ReSeTe (space group P-3m1) / RPBE (remark: doubtful: it includes the strain energy of another functional's geometry) / formation energy: 0.17 eV/atom
tetragonal SrHfO3 / WC / formation energy: -3.58 eV/atom [lab value: SrHfO3 (monoclinic): formation enthalpy = -3.6972 eV/atom (298 K)]
Cu2In5 (space group I4/mmm) / GGA-PBE / formation energy: 0.08 eV/atom
ordered GeS0.5Se0.25Te0.25 (space group Pm) / MS2 (remark: doubtful: it includes the strain energy of another functional's geometry) / formation energy: -0.16 eV/atom
In6AlSb7 (space group R3) / BLYP (remark: doubtful: it includes the strain energy of another functional's geometry) / formation energy: -0.23 eV/atom
Sn3STe2 (space group P3m1), P3m1 ordered phase, 17% dissimilar pairs / GGA-PBE / formation energy: -0.31 eV/atom
MgCdSnO3 (space group P4mm) / SevenNet-l3i5 (machine-learned potential) (remark: doubtful: it includes the strain energy of another functional's geometry) / formation energy: -1.37 eV/atom
VSn3S8, 2D sheet / GGA-PBEsol (remark: doubtful) / formation energy: -0.45 eV/atom